hydroxylated rutile SnO₂(110) slab, 4.7 terminal OH and 4.7 μ-OH per nm², surface O atom (bonded to 2 Sn, and to Sn of the adsorbate; 0.7 Å below the adsorbate-free surface's top heavy atom) beside the adsorbed product of the step O-H* + O-Sn(NMe2)3* → (O)2Sn(NMe2)2* + HNMe2 (earlier: Sn(NMe2)4 binds at O-H and loses NMe2 as HNMe2), θ = 0.78 nm⁻² by r2SCAN+rVV10 (remark: the product may have lower forms) → bond length O-Sn 2.10 Å, bond length O-Sn (to the adsorbate) 2.02 Å